Computed values

* Fe2SbTi [Fm-3m]: r²SCAN + spin-orbit coupling orbital magnetic moment of iron with spins along c 0.037 μ_B, Fe orbital moment for magnetization along the a axis 0.041 μ_B
* FeGa2NiPt4 [P4/mmm]: r²SCAN + spin-orbit coupling orbital magnetic moment of iron with spins along c 0.018 μ_B, Fe orbital moment for magnetization along the a axis 0.048 μ_B, Ni orbital moment for magnetization along the a axis 0.018 μ_B
* CrGa2Rh3 [Cmmm]: r²SCAN + spin-orbit coupling orbital magnetic moment of chromium with spins along c 0.017 μ_B, m_orb(Cr) for M ∥ b 0.012 μ_B
* Al2CrIr2MgTi2 [P-4m2]: r²SCAN + spin-orbit coupling m_orb(Cr) for M ∥ b 0.037 μ_B, orbital magnetic moment of chromium with spins along c 0.035 μ_B
* Ba3CrO9Ti2 [C2/m]: r²SCAN + spin-orbit coupling m_orb(Cr) for M ∥ b -0.034 μ_B
* CoO5Sr3 [I4/mcm]: r²SCAN + spin-orbit coupling orbital magnetic moment of cobalt with spins along c 0.042 μ_B, Co orbital moment for magnetization along the a axis 0.037 μ_B
* Cr2NiRh [P4/mmm]: r²SCAN + spin-orbit coupling orbital magnetic moment of chromium with spins along c -0.009 μ_B, Cr orbital moment for magnetization along the a axis 0.000 μ_B
* Ni5Pt6W [Immm]: r²SCAN + spin-orbit coupling W orbital moment for magnetization along the a axis 0.002 μ_B
* Hf2FePd [P4/mmm]: r²SCAN + spin-orbit coupling orbital magnetic moment of hafnium with spins along c -0.030 μ_B, Hf orbital moment for magnetization along the a axis -0.024 μ_B
* HfMnSb [Pnma]: r²SCAN + spin-orbit coupling m_orb(Mn) for M ∥ b 0.056 μ_B, orbital magnetic moment of hafnium with spins along c -0.015 μ_B, orbital magnetic moment of manganese with spins along c 0.056 μ_B
* Ir2MnNi [P4/mmm]: r²SCAN + spin-orbit coupling orbital magnetic moment of iridium with spins along c 0.067 μ_B, Ir orbital moment for magnetization along the a axis 0.099 μ_B
* Ge2IrNi9 [P4/mmm]: r²SCAN + spin-orbit coupling orbital magnetic moment of iridium with spins along c 0.128 μ_B, Ir orbital moment for magnetization along the a axis 0.198 μ_B
* iron(IV) fluoride [P2_12_12_1]: r²SCAN + spin-orbit coupling orbital magnetic moment of iron with spins along c 0.004 μ_B, m_orb(Fe) for M ∥ b 0.006 μ_B
* GaMn3Rh4 [I4/mmm]: r²SCAN + spin-orbit coupling orbital moment per Rh atom for M ∥ [0 1 −0.14] 0.001 μ_B, orbital moment per Rh atom for M ∥ [0 1 0.87] 0.005 μ_B
* CoFeInNb [F-43m]: r²SCAN + spin-orbit coupling orbital magnetic moment of iron with spins along c 0.046 μ_B
* CoPd9Au2 [P4/mmm]: r²SCAN + spin-orbit coupling orbital magnetic moment of cobalt with spins along c 0.094 μ_B, orbital magnetic moment of gold with spins along c 0.012 μ_B, Au orbital moment for magnetization along the a axis 0.008 μ_B
* MnZnZr2 [P4/mmm]: r²SCAN + spin-orbit coupling orbital magnetic moment of zirconium with spins along c -0.019 μ_B, orbital magnetic moment of manganese with spins along c -0.004 μ_B, Zr orbital moment for magnetization along the a axis -0.014 μ_B, Mn orbital moment for magnetization along the a axis 0.002 μ_B
* AgNiPt2 [R3m]: r²SCAN + spin-orbit coupling orbital magnetic moment of nickel with spins along c 0.044 μ_B, Ni orbital moment for magnetization along the a axis 0.008 μ_B
* CoGaY2 [P4/mmm]: r²SCAN + spin-orbit coupling orbital magnetic moment of yttrium with spins along c -0.005 μ_B, Y orbital moment for magnetization along the a axis -0.005 μ_B
* C10H8ClMnN3O2 [P-1]: r²SCAN + spin-orbit coupling orbital moment per Mn atom for M ∥ [0.67 −0.31 1] 0.003 μ_B, orbital moment per Mn atom for M ∥ [1 0.16 −0.35] 0.002 μ_B
* AlCo3V2 [Cmmm]: r²SCAN + spin-orbit coupling V orbital moment for magnetization along the a axis 0.002 μ_B, m_orb(V) for M ∥ b 0.001 μ_B
* AlMnNi14 [P4/mmm]: r²SCAN + spin-orbit coupling orbital magnetic moment of manganese with spins along c 0.013 μ_B, Mn orbital moment for magnetization along the a axis 0.016 μ_B
* Fe4NiRh3 [I4/mmm]: r²SCAN + spin-orbit coupling orbital magnetic moment of iron with spins along c 0.062 μ_B, Fe orbital moment for magnetization along the a axis 0.064 μ_B
* MnPdSi [Pnma]: r²SCAN + spin-orbit coupling m_orb(Mn) for M ∥ b 0.011 μ_B, Mn orbital moment for magnetization along the a axis 0.013 μ_B
* Ni2Pt8V [C2/m]: r²SCAN + spin-orbit coupling m_orb(Ni) for M ∥ b 0.020 μ_B, orbital moment per V atom for M ∥ [0.43 0 1] 0.084 μ_B, orbital moment per Ni atom for M ∥ [0.43 0 1] 0.026 μ_B
* MnOS6Y4 [P6_3mc]: r²SCAN + spin-orbit coupling orbital magnetic moment of manganese with spins along c 0.007 μ_B, Mn orbital moment for magnetization along the a axis 0.006 μ_B
* HfTi2 [P6/mmm]: r²SCAN + spin-orbit coupling orbital magnetic moment of titanium with spins along c -0.035 μ_B, Ti orbital moment for magnetization along the a axis -0.026 μ_B
* Fe5PtRh2 [I4/mmm]: r²SCAN + spin-orbit coupling orbital magnetic moment of rhodium with spins along c 0.064 μ_B, orbital magnetic moment of platinum with spins along c 0.128 μ_B, Rh orbital moment for magnetization along the a axis 0.063 μ_B, Pt orbital moment for magnetization along the a axis 0.134 μ_B
* CrLa2O2Se2 [P-1]: r²SCAN + spin-orbit coupling orbital moment per Cr atom for M ∥ [1 0.46 −0.59] -0.021 μ_B, orbital moment per Cr atom for M ∥ [1 −0.37 0.77] -0.014 μ_B
* CoMgY [P-62m]: r²SCAN + spin-orbit coupling orbital magnetic moment of yttrium with spins along c -0.003 μ_B, Y orbital moment for magnetization along the a axis -0.007 μ_B
* FeCo3Al2 [P4/mmm]: r²SCAN + spin-orbit coupling orbital magnetic moment of iron with spins along c 0.049 μ_B, Fe orbital moment for magnetization along the a axis 0.045 μ_B
* Ni2PdPt8 [C2/m]: r²SCAN + spin-orbit coupling m_orb(Ni) for M ∥ b 0.002 μ_B, m_orb(Pd) for M ∥ b -0.019 μ_B, orbital moment per Ni atom for M ∥ [0.21 0 1] 0.016 μ_B, orbital moment per Pd atom for M ∥ [0.21 0 1] -0.003 μ_B